compound	space group	case	method	remark	result
gaseous Ru(O2CH)⁺	-	triplet, cation of: (formato)ruthenium	B2GP-PLYP-D3(BJ)//ωB97X-D3(BJ)	-	electronic energy of the quintet relative to the triplet 0.18 eV
gaseous Sn(GeH3)Cl3⁻	-	doublet, anion of: trichloro(germyl)tin	ωB97X-D3(BJ)	-	zero-point energy 0.701 eV; lowest harmonic wavenumber 40 cm-1; highest harmonic wavenumber 2139 cm-1
low-density amorphous InGaZnO4 (5.24 g/cm³)	-	Ga atom (neighbours O at 1.79, 1.81 and 1.85 Å; H at 1.69 Å; nearest metal Ga at 3.02 Å; 1.69 Å from the defect) at an O vacancy holding one H (charge -1; as H on metal; the missing O was bonded to 2 Ga and 1 Zn; nearest metals Ga at 1.7 Å, Ga at 1.8 Å, Zn at 3.1 Å, Zn at 3.3 Å and In at 3.4 Å)	r2SCAN meta-GGA	such values missed their lab check; a learned potential made the glass; metals trap two of the electrons, and in HSE06 such forms are almost never as stable as charge +1	quadrupole coupling C_Q of ⁷¹Ga -15.2 MHz; field-gradient asymmetry η 0.73
bare Mo(110)	-	full inhibitor layer of octylphosphonic acid (bound by OctPO3H2 → PC8H18O3* + ½ H2), 1.54 nm² cell, 5.9 molecules per nm²	optB88-vdW//r2SCAN+rVV10	r2SCAN+rVV10 missed its lab check on layers' densities and losses	mean reaction energy per molecule -3.26 eV; reaction energy of putting back the most weakly held molecule -2.55 eV
the aqueous cleavage of the Ge-Ge bond of Ge(GeH3)(OH)2-GeH3 (a cluster model of germanium) by water (helped by ethylenediamine)	-	3 further explicit waters, etchant at 1 mol/L, associative path	r2SCAN-D4/SMD//B3LYP-D4	this method missed its lab check; the change with temperature is unreliable; ωB97M-V's barriers for Ge and SiGe are far above those from measured etch rates	log10 of the Eyring rate per bond in s⁻¹ (80 °C, 1 mol/L of etchant) 0.3
α-alumina	R-3c, rhombohedral	migration of the H interstitial, path: the lowest for long-range travel, charge -1	DFT (PBEsol)	not checked against measurements	migration barrier 1.36 eV; migration volume (positive if pressure raises the barrier) 2.4 Å³; slope of the migration barrier with tensile biaxial strain in the (001) plane 10 meV/%; slope of the migration barrier with tensile strain under uniaxial stress along [100] (minimum over orientations) -101 meV/%; slope of the migration barrier with tensile strain under uniaxial stress along [100] (maximum over orientations) 56 meV/%
zinc-blende GeSi	F-43m	interstitial H, ordered model, charge -1, no free-carrier scattering, 1e20 defects/cm³	r2SCAN + T-matrix and Boltzmann transport	this method missed its lab check on dopants that give free carriers; the real, disordered material conducts heat much less well	reduction of the lattice thermal conductivity at 300 K 36 %; added thermal resistivity at 300 K 4.4 m K/kW
Be + Br system (two neutral atoms in free space)	-	lowest electronic state found, relative to the separated-atom limit	scalar-relativistic Hartree-Fock	not checked against measurements	interaction energy (0.8 Å apart) 78.69 eV; interaction energy (0.9 Å apart) 52.39 eV; interaction energy (1 Å apart) 34.44 eV; interaction energy (1.1 Å apart) 21.81 eV; interaction energy (1.2 Å apart) 13.02 eV; interaction energy (1.3 Å apart) 7.011 eV
gallium nitride	-	interstitial W atom, atoms exchanged with reservoirs of the pure elements	rev-vdW-DF2 with HSE06 band edges	a lower state may be missing; not checked against measurements	formation energy with Fermi level in mid gap 8.53 eV; most stable charge with Fermi level in mid gap 2 e
OH-terminated m-HfO2(-111) (terminal OH: 2.3 nm⁻², bridging OH: 2.3 nm⁻²)	-	surface Hf atom (bonded to 6 O, and to O of the adsorbate; 2.0 Å below the adsorbate-free surface's top heavy atom) beside reacted SiMe3(OMe) (split into C3H9Si (on O) and CH3O (on Hf)), adsorbed at a surface density of 0.76 × 10¹⁴ per cm²	r2SCAN ΔSCF on r2SCAN+rVV10 geometries	its lab check passed, but had no case like this; other products may be lower; less sure for a transition metal in a compound	core-level Hf 4f7/2 binding-energy shift (relative to the substrate's own line) -0.15 eV; initial-state part of the Hf 4f7/2 shift (relative to the substrate's own line) -0.24 eV; final-state (screening) part of the Hf 4f7/2 shift (relative to the substrate's own line) 0.09 eV
Al-substituted rutile TiO2 (16-f.u. supercell, 2 Al_Ti, 1 oxygen vacancy)	-	epitaxial (110) film at 50% of the coherent strain on RuO2, lowest in energy of the configurations tested, space group Cm, referred to ideal rutile axes, a ≤ b	r2SCAN+rVV10	not checked against measurements; the rutile cell can't hold a distortion that may lower it; for one orientation of the dopants; undoped rutile TiO2 comes out much too soft; includes local shifts around the defects	mean polar displacement of Ti along a 0.036 Å; mean polar displacement of Ti along b 0.036 Å; mean polar displacement of Ti along c 0.060 Å
alpha-quartz silica	P3_221, trigonal	vacancy-F pair (V_Si–F_O), charge 0, spin 1/2, about C1 symmetry, nucleus: F with 1 Si at 1.58 Å, part of the defect, 3.15 Å from the atom with the most spin	PBEsol on HSE06 geometries	in a test radical the isotropic part was over 25% off the all-electron value	isotropic ¹⁹F hyperfine coupling a -1.55 MHz; axial ¹⁹F hyperfine coupling b (A∥ = a + 2b) 1.69 MHz